With DFT-PBEsol, we obtain for the (001) facet of Ca3CuNi2N3 in Cccm an electron work function of 1.93 eV.